Calculated properties

Formula  Space group  Case  Functional  Remark  Transverse orbital magnetoresistance Δρ/ρ (averaged over three axes, with field times mean free path at 100 T nm) [%]  Transverse orbital magnetoresistance Δρ/ρ (averaged over three axes, with field times mean free path at 1000 T nm) [%]  Longitudinal orbital magnetoresistance Δρ/ρ (averaged over three axes, with field times mean free path at 100 T nm) [%]  Longitudinal orbital magnetoresistance Δρ/ρ (averaged over three axes, with field times mean free path at 1000 T nm) [%]
RbTe2O6  Fd-3m  cell and coordinates from the r²SCAN meta-GGA  r²SCAN + Boltzmann transport with a constant mean free path  not checked against measurements; its Fermi surface is small, so slight doping could change this greatly  8.7  290  1.1  11